Computed values

## Sr2P2S6 (space group P2_1/c, No. 14), substitutional Cl impurity at the S site (ClS), 4e site at (0.36, 0.5, 0.26), most favorable growth conditions for the defect
r²SCAN with HSE06 band edges results
remark: further charges may be stable
defect formation energy of the +1 charge state for EF at the valence band edge: -0.54 eV
defect formation energy of the 0 charge state for EF at the valence band edge: 1.55 eV
defect formation energy of the -1 charge state for EF at the valence band edge: 3.69 eV

## monoclinic HfO2 (space group P21/c), S on O's site next to Sr on Hf's site
DFT-HSE06 results
remark: shallow levels aren't counted
minimum stable defect charge q: -2 e

## AsSe2 (space group C2, No. 5), substitutional Cl impurity at the Se site (ClSe), Wyckoff 4c, x = 0.17, y = 0.79, z = 0.85, in the chemical potential limit that most favors the defect
r²SCAN+rVV10 with HSE06 band edges results
defect formation energy of the +1 charge state for EF at the valence band edge: 0.06 eV
defect formation energy of the 0 charge state for EF at the valence band edge: 1.04 eV
defect formation energy of the -1 charge state for EF at the valence band edge: 2.38 eV

## RbKN2H4 (space group Pm, No. 6)
r²SCAN+rVV10 results
shortest interlayer contact: 2.22 angstrom

## alpha-mercury(II) iodide(113) surface (space group P4_2/nmc, No. 137), top layer I, then Hg
r²SCAN+rVV10 results
direction-averaged surface stress (tensile positive): 0.0 N/m

## zinc-blende SiGe, vacancy–O defect pair (Va_Ge–O_i), modeled as an ordered alloy
DFT-r2SCAN results
remark: v_Ge–O_i(-2) can rearrange into a lower defect; the host may rearrange around v_Ge–O_i(-2); v_Ge–O_i can rearrange into a lower defect; v_Ge(-2) can rearrange into a lower defect
binding energy of the complex (Va_Ge′′ + O_i^{×} ⇌ (Va_Ge-O_i)′′, isolated defects minus complex): 2.41 eV

## In2Ba3O6(101) surface (space group I4/mmm, No. 139), top layer InO, then O, from the bulk band edges
DFT-HSE06 results
ionization potential (IP): 4.9 eV

## Ni2Se2O7 (space group Cm, No. 8)
r²SCAN+U+rVV10 results
E_exf: 18.6 meV Å⁻²
exfoliation energy E_exf: 42 meV/atom
exfoliation energy without layer relaxation: 25.1 meV Å⁻²
exfoliation energy from a more stable stacking: 21.4 meV Å⁻²

## ZnGeAsP (space group I2_12_12_1, No. 24)
DFT-r2SCAN results
atomic volume: 21 Å³ per atom

## cubic diamond (carbon), Mg–Mg defect pair (MgC–MgC)
DFT-HSE06 results
remark: Mg_C–Mg_C(+2) is lower with its parts further apart; Mg_C–Mg_C(+2) may not be converged; a lower state of Mg_C–Mg_C(+2) may be missing
(-2/+2) thermodynamic transition level above the valence band edge: 1.38 eV
(-2/+2) thermodynamic transition level below the conduction band edge: 3.92 eV

## C49 zirconium disilicide, P at infinite dilution
DFT-r2SCAN results
remark: it replaces Si; with a chemical potential of -0.01 eV for the replaced atom
heat of solution ΔH_sol from the pure element: -0.13 eV

## monoclinic MnSb2S4(10-2) surface, top layer S, then S, S and Sb, from the bulk band edges
DFT-HSE06 results
CBM depth below vacuum: 4.0 eV

## MgCN2 (space group P63/mmc), P on N's site
r²SCAN with HSE06 band edges results
remark: further charges may be stable
no. of unpaired e⁻ (charge +1): 1
no. of unpaired e⁻ (charge 0): 0.00

## B4 zinc(II) oxide, Cu–N defect pair (CuZn–NO)
DFT-r2SCAN results
binding energy of the complex (Cu_Zn^{×} + N_O^{×} ⇌ (Cu_Zn-N_O)^{×}, isolated defects minus complex): 0.78 eV
binding energy of the complex (Cu_Zn^{×} + N_O′ ⇌ (Cu_Zn-N_O)′, isolated defects minus complex): 0.41 eV

## NaPrSe2 (space group R-3m)
r²SCAN+rVV10 results
ΔEf: -1.9 eV atom⁻¹

## Al8Fe4Gd(101) surface (space group I4/mmm, No. 139), top layer GdFe2Al2, then Al
DFT-r2SCAN results
work function φ: 3.7 eV